Formula & Symmetry & Theory & Result \\
\hline
orthorhombic MgSi$_2$Sr & Pnma, no. 62 & r2SCAN meta-GGA & mean phonon frequency (Sr) 113 cm-1; mean phonon frequency (Mg) 226 cm-1; mean phonon frequency (Si) 248 cm-1 \\
Zr5CuBi3 & P63/mcm & r2SCAN meta-GGA & mean phonon frequency (Zr) 152 cm-1; mean phonon frequency (Cu) 141 cm-1; mean phonon frequency (Bi) 101 cm-1 \\
Bi2Sn2Te5 & P-3m1 & r2SCAN+rVV10 & mean phonon frequency (Bi) 66 cm-1; mean phonon frequency (Sn) 76 cm-1; mean phonon frequency (Te) 89 cm-1 \\
orthorhombic C$_6$H$_8$BKN$_4$ & Cmc2$_1$, no. 36 & r2SCAN+rVV10 & mean phonon frequency (K) 124 cm-1; mean phonon frequency (B) 762 cm-1; mean phonon frequency (C) 838 cm-1; mean phonon frequency (N) 746 cm-1; mean phonon frequency (H) 1582 cm-1 \\
Cu2BS3 & Cc & r2SCAN meta-GGA & mean phonon frequency (Cu) 145 cm-1; mean phonon frequency (B) 544 cm-1; mean phonon frequency (S) 308 cm-1 \\
HoTaO4 & P2/c & r2SCAN meta-GGA & mean phonon frequency (Ho) 138 cm-1; mean phonon frequency (Ta) 188 cm-1; mean phonon frequency (O) 464 cm-1 \\
monoclinic Ba$_2$CaGa$_2$P$_4$ & C2/m, no. 12 & r2SCAN+rVV10 & mean phonon frequency (Ba) 82 cm-1; mean phonon frequency (Ca) 184 cm-1; mean phonon frequency (Ga) 157 cm-1; mean phonon frequency (P) 238 cm-1 \\
cubic BeHg$_3$Te$_4$ & P$\bar{4}$3m, no. 215 & r2SCAN+rVV10 & mean phonon frequency (Hg) 60 cm-1; mean phonon frequency (Be) 383 cm-1; mean phonon frequency (Te) 111 cm-1 \\
trigonal F$_6$SrVZn & P312, no. 149 & r2SCAN+U & mean phonon frequency (Sr) 137 cm-1; mean phonon frequency (Zn) 190 cm-1; mean phonon frequency (V) 265 cm-1; mean phonon frequency (F) 272 cm-1 \\
tetragonal NpPS$_4$ & I4$_1$/acd, no. 142 & r2SCAN meta-GGA & mean phonon frequency (Np) 78 cm-1; mean phonon frequency (P) 414 cm-1; mean phonon frequency (S) 242 cm-1 \\
hexagonal GeMnPd & P$\bar{6}$2m, no. 189 & r2SCAN meta-GGA & mean phonon frequency (Mn) 143 cm-1; mean phonon frequency (Pd) 121 cm-1; mean phonon frequency (Ge) 173 cm-1 \\
cubic N$_4$TaTi$_3$ & Pm$\bar{3}$m, no. 221 & r2SCAN meta-GGA & mean phonon frequency (Ti) 222 cm-1; mean phonon frequency (Ta) 129 cm-1; mean phonon frequency (N) 526 cm-1 \\